1. α-cristobalite SiO2(101) slab bearing 4.9 single silanols (≡Si-OH) per square nanometer of surface, band of the Mo-Cl stretch of Cl bonded to Mo (mixed with the skeletal bend at Mo bonded to three Cl and two O; one mode per cell) at the reacting site before the step O-MoOCl3* + H2S → O-MoOCl2(SH)* + HCl (earlier: MoOCl4 binds at O-H and loses Cl as HCl), cell area 1.6 nm²: GGA-PBEsol (remark: not checked against measurements; less sure, as it couples to atoms that were held) IIR per cell (E ⊥ surface) 1.8 km/mol